BeCuAuSiSe4 (space group I-4)
functional: GGA-PBEsol
remark: doubtful: the cell and its end members may not have kept one structure
formation energy referenced to the I-42m phases of BeCu2SiSe4 and BeAu2SiSe4: 5.149 meV atom⁻¹